Calculated properties

* Fe5Ni2 (space group R-3m), (10-14) surface: r2SCAN E_surf 2.30 J/m²
* platinum phosphide (PtP2) (space group C2/c, #15): HSE06 calculated direct gap Eg^dir 0.87 eV, calculated density 8.47 g/cm³, energy relative to competing phases 104 meV per atom; vs observed: PtP2 (Pa-3): density 9.01 g/cm³ (298 K)
* Ca2Sr2P2O(001) surface (space group I4/mmm, #139): r²SCAN+rVV10 E_vac − E_VBM 2.95 eV
* SiTe (space group Cmc21, #36): G0W0@r²SCAN (with r²SCAN's spin-orbit coupling added) calculated minimum direct band gap (G0W0+SOC) 1.32 eV, calculated G₀W₀+SOC gap difference Eg(direct) − Eg(fundamental) 0.19 eV
* Ca4SnS5 (space group I4/mmm): r²SCAN+rVV10 formation energy per atom -2.07 eV/atom
* BiCo2O6 (space group P-31m): r²SCAN+U formation energy per atom -0.98 eV/atom
* Mn3Ir intermetallic (space group P63/mmc, #194), (10-13)-oriented surface: r2SCAN vacuum work function 4.19 eV
* AlAg2BS4(102) surface (space group I-4, #82): r2SCAN E_surf 0.48 J/m²
* magnesium nickel oxide (MgNi2O3) (space group Immm, #71): r2SCAN V/N 9.1 Å3/atom
* HgLi2GeSe2S2 (space group C2, #5): r2SCAN magnetization M 0.00 μ_B/atom
* strontium copper manganese oxide (Sr4CuMn2O9) (space group P1, #1): r²SCAN+U+rVV10 calculated VBM–CBM gap 1.93 eV
* sodium indium oxide (NaInO) (space group C2/m, #12): the RPA on the volume (on PBEsol's orbitals) V_RPA 17.67 Å3/atom